First-principles data

formula & symmetry & case & theory & remark & residual resistivity in the dilute limit [μΩ cm per at.%] \\
\hline
NiAl & Pm-3m & interstitial N & r2SCAN + defect scattering theory & not checked against measurements & 12.7 \\